Simulation summary

We ran r²SCAN+rVV10//rev-vdW-DF2 on the reaction cyclo[CCHCH2CHCCHCH2CH]* + O* → cyclo[CCCH2CHCCHCH2CH]* + OH* on Pt(111) (remark: the same calculation in rev-vdW-DF2 missed its lab check) and found that its reaction barrier referenced to the separately adsorbed reactants is 1.65 eV.
We ran RPBE//rev-vdW-DF2 on the reaction Ir(EtCp)(cod)* + O* → Ir(cyclo[CCH2CH2CHCHCH2CH2CH])(EtCp)* + OH* on Ir(100) (cod: 1,5-cyclooctadiene) (remark: a lower minimum lies just before the saddle) and found that its reaction barrier referenced to the separately adsorbed reactants is 1.81 eV.
When the reaction AlH3F* + ZrF3* → ZrHF3* + AlH2F* on Al-terminated D023-ZrAl3(110) is calculated with rev-vdW-DF2 (remark: this method missed its lab check), the reaction barrier referenced to the separately adsorbed reactants is 0.30 eV.
When the Langmuir–Hinshelwood step acac(a) + CH3OH(a) → Hacac(a) + CH3O(a) over Rh(100) (Hacac: acetylacetone (enol), acac: acetylacetonate) is calculated with r²SCAN+rVV10//rev-vdW-DF2 (remark: the same calculation in rev-vdW-DF2 missed its lab check; close to its periodic image, so may depend on the cell's size; a lower minimum lies just before the saddle), the reaction barrier referenced to the separately adsorbed reactants is 0.01 eV.
We ran optB88-vdW//rev-vdW-DF2 on Zn(C2H5)2F_ads + WOF3_ads → WO(C2H5)F3_ads + Zn(C2H5)F_ads over W(110) (remark: the same calculation in rev-vdW-DF2 missed its lab check; an adsorbate has partly split; the path's real top is probably higher; only an estimate, as no saddle converged) and found that its reaction barrier referenced to the separately adsorbed reactants is 0.87 eV.
When the reaction Mo(CH2CHCH2)Cp(CO)2* + H* → Mo(CH2CHCH2)(CO)2* + CpH* on Mo(110) precovered with 11.4 H per nm² (slab area 1.75 × 10⁻¹⁴ cm² per cell) is calculated with optB88-vdW//rev-vdW-DF2 (remark: the same calculation in rev-vdW-DF2 missed its lab check on clean surfaces' barriers; an adsorbed state may be short-lived; the barrier may be too high, as the path starts above the reactants' lowest state; only an estimate, as no saddle converged), the reaction barrier referenced to the separately adsorbed reactants is 2.79 eV.
When the reaction NiCl2* + H* → NiCl* + HCl* on Ni/Si-terminated NiSi(111) precovered with 2.6 H per nm² (slab area 1.16 × 10⁻¹⁴ cm² per cell) is calculated with rev-vdW-DF2 (remark: this method missed its lab check on clean surfaces' barriers; the layer rearranges into a higher form than its reference, and a lower one may exist; it may split as it lands; the barrier may be too low, as DFT didn't follow the whole path), the reaction barrier referenced to the separately adsorbed reactants is 1.18 eV.
When the reaction Ti(N(CH3)2)4* + H* → Ti(N(CH3)2)3* + HN(CH3)2* on Si/Ti-terminated Ti5Si3(0001) is calculated with rev-vdW-DF2 (remark: this method missed its lab check; the program warned about an electronic state; an H atom lies under the surface at this top, so a lower path may exist; a much lower path may exist; only an estimate, as no saddle converged), the reaction barrier referenced to the separately adsorbed reactants is 1.89 eV.
When 1-dimethylamino-2-propoxide (dmap*) + CH3CH2OH* → 1-dimethylamino-2-propanol (Hdmap*) + CH3CH2O* on Cu(111) (Hdmap: 1-dimethylamino-2-propanol, dmap: 1-dimethylamino-2-propoxide) is calculated with optB88-vdW//rev-vdW-DF2 (remark: the same calculation in rev-vdW-DF2 missed its lab check), the reaction barrier referenced to the separately adsorbed reactants is 0.19 eV.
When the reaction Cu(Cp)* + H* → Cu* + CpH* on Al/Cu-terminated θ-CuAl2(101) is calculated with RPBE//rev-vdW-DF2 (remark: the saddle is only one stage's, and another may be higher; DFT didn't follow the whole path), the reaction barrier referenced to the separately adsorbed reactants is 0.83 eV.
We ran rev-vdW-DF2 on the step from Ti(CH3)Cl3* + H* to Ti(CH3)Cl2* + HCl* on the C49-TiSi2(021) slab terminated by silicon (axes chosen so that b > c > a) (remark: this method missed its lab check; an adsorbed state has a lower form, perhaps behind a barrier; only an estimate, as no saddle converged) and found that its reaction barrier referenced to the separately adsorbed reactants is 0.90 eV.
We ran r²SCAN+rVV10//rev-vdW-DF2 on the reaction ZrBr4* + SiI3* → ZrBr3* + SiBrI3* on Si-terminated ZrSi2(021) (axes c < a < b) (remark: the same calculation in rev-vdW-DF2 missed its lab check; only an estimate, as no saddle converged; the top lies below the separated reactants or products) and found that its reaction barrier referenced to the separately adsorbed reactants is 0.15 eV.